First-principles data

Task: estimate the MS-PBEl result for intermetallic Ti2Nb2WRu3 [No. 99] (P4mm order with 33% unlike pairs) (remark: doubtful: it includes the strain energy of another functional's geometry).
Answer: ΔE relative to the P4mm ordered structure (17% unlike pairs) -11.40 meV/atom